Computed values

## K₃LiIrO₄ in C2/c
r2SCAN results
absorption length at 30.4 nm (TDDFT): 21.6 nm
absorption length at 58.4 nm (TDDFT): 9.5 nm
TDDFT reflectance at 30.4 nm: 1.14 %
TDDFT reflectance at 58.4 nm: 5.4 %

## CaRuO₃ in Pnma
r2SCAN results
absorption length at 30.4 nm (TDDFT): 11.0 nm
absorption length at 58.4 nm (TDDFT): 7.6 nm
TDDFT reflectance at 30.4 nm: 3.61 %
TDDFT reflectance at 58.4 nm: 8.5 %

## Al₂CS in R3̄m
r2SCAN results
absorption length at 30.4 nm (TDDFT): 135.1 nm
absorption length at 58.4 nm (TDDFT): 24.4 nm
TDDFT reflectance at 30.4 nm: 0.30 %
TDDFT reflectance at 58.4 nm: 10.1 %

## ordered In₀.₇₅Al₁.₂₅O₃ in Ia3̄d
r2SCAN results
absorption length at 30.4 nm (TDDFT): 15.0 nm
absorption length at 58.4 nm (TDDFT): 6.7 nm
TDDFT reflectance at 30.4 nm: 0.90 %
TDDFT reflectance at 58.4 nm: 16.6 %

## Co3Ir5 in C2/c
r2SCAN results
absorption length at 30.4 nm (TDDFT): 13.3 nm
absorption length at 58.4 nm (TDDFT): 4.2 nm
TDDFT reflectance at 30.4 nm: 2.38 %
TDDFT reflectance at 58.4 nm: 24.7 %

## Al₅Se₈ in F4̄3m
r2SCAN results
absorption length at 30.4 nm (TDDFT): 306.5 nm
absorption length at 58.4 nm (TDDFT): 27.1 nm
TDDFT reflectance at 30.4 nm: 0.23 %
TDDFT reflectance at 58.4 nm: 7.3 %

## orthorhombic CaGeO₃ perovskite
r2SCAN results
absorption length at 30.4 nm (TDDFT): 13.0 nm
absorption length at 58.4 nm (TDDFT): 7.6 nm
TDDFT reflectance at 30.4 nm: 3.57 %
TDDFT reflectance at 58.4 nm: 11.9 %

## CsCl-type FeSi
r2SCAN results
absorption length at 30.4 nm (TDDFT): 26.5 nm
absorption length at 58.4 nm (TDDFT): 7.1 nm
TDDFT reflectance at 30.4 nm: 0.80 %
TDDFT reflectance at 58.4 nm: 36.0 %

## Ti₃CrAl₂ in Cmmm
r2SCAN results
absorption length at 30.4 nm (TDDFT): 12.4 nm
absorption length at 58.4 nm (TDDFT): 29.9 nm
TDDFT reflectance at 30.4 nm: 0.96 %
TDDFT reflectance at 58.4 nm: 5.6 %

## Li2Si2O5 in Ccc2
r2SCAN results
absorption length at 30.4 nm (TDDFT): 26.8 nm
absorption length at 58.4 nm (TDDFT): 8.4 nm
TDDFT reflectance at 30.4 nm: 0.52 %
TDDFT reflectance at 58.4 nm: 10.9 %
α⁻¹(30.4 nm)/α⁻¹(58.4 nm): 3.2

## Y₅Ru₂O₁₂ in C2/m
r2SCAN results
absorption length at 30.4 nm (TDDFT): 11.0 nm
absorption length at 58.4 nm (TDDFT): 8.9 nm
TDDFT reflectance at 30.4 nm: 3.3 %
TDDFT reflectance at 58.4 nm: 6.3 %

## Ca₂Pt₂Ag in Immm
r2SCAN results
absorption length at 30.4 nm (TDDFT): 11.1 nm
absorption length at 58.4 nm (TDDFT): 12.8 nm
TDDFT reflectance at 30.4 nm: 2.49 %
TDDFT reflectance at 58.4 nm: 3.4 %